1. CeNi2GaAs (space group I4mm), (100) surface, 6.1 Å film: MACE-MPA-0 (machine-learned potential) surface energy 1.19 J m⁻²
2. Ge₃C(112̄0) slab (space group R3m), 3.6 Å film: DFT (PBE) (remark: doubtful: it includes the strain energy of another functional's geometry) surface energy 0.43 J m⁻²
3. LaB₅P(110) slab (space group P4mm), 5.9 Å film: PET-OMat-S (machine-learned potential) surface energy 2.03 J m⁻²
4. ZnHgSeTe(112̄0) slab (space group R3m), 4.4 Å film: PBE+D4 (remark: doubtful: it includes the strain energy of another functional's geometry) surface energy 0.25 J m⁻²
5. HfO2 (space group Pbca), (001) surface, 5.1 Å film: DFT (PBEsol) (remark: doubtful: it includes the strain energy of another functional's geometry) surface energy 1.71 J m⁻²
6. IrSi₂(111) slab (space group Fm3̄m), 13.1 Å film: PET-OMat-S (machine-learned potential) surface energy 0.97 J m⁻²
7. HfTiSi2 (space group P21/m), (010) surface, 7.4 Å film: SevenNet-0 (machine-learned potential) surface energy 1.89 J m⁻²
8. Ag (elemental silver), (001) surface, 12.4 Å film: DFT (PBEsol) (remark: doubtful: it includes the strain energy of another functional's geometry) surface energy 1.08 J m⁻² [measured: Ag (Fm-3m): mean surface energy = 1.1 J/m²]
9. Sr₂N (strontium subnitride) (space group R3̄m), (112̄0) surface, 3.8 Å film: DFT-LDA (remark: doubtful: it includes the strain energy of another functional's geometry) surface energy 0.51 J m⁻²
10. CuO (copper(II) oxide) (space group P4₂/mmc), (101) surface, 10.3 Å film: WC surface energy 0.95 J m⁻²
11. Si₂CGe(100) slab (space group Pmn2₁), 10.1 Å film: DFT (PBE) (remark: doubtful: it includes the strain energy of another functional's geometry) surface energy 0.90 J m⁻²
12. NiAsP (space group Pca21), (010) surface, 11.1 Å film: DFT-LDA (remark: doubtful: it includes the strain energy of another functional's geometry) surface energy 1.10 J m⁻²
13. TaBiTe₄(100) slab (space group Pmn2₁), 3.9 Å film: DFT (PBE) (remark: doubtful: it includes the strain energy of another functional's geometry) surface energy 0.09 J m⁻²
14. AlIn₂NP₂(112̄0) slab (space group P3m1), 7.7 Å film: r2SCAN meta-GGA surface energy 0.74 J m⁻²
15. NiCoFe₂(110) slab (space group P4/mmm), 6.8 Å film: DFT-LDA surface energy 3.17 J m⁻²
16. Al₂Ga₂InAs₅(010) slab (space group Imm2), 6.1 Å film: DFT-LDA surface energy 0.85 J m⁻²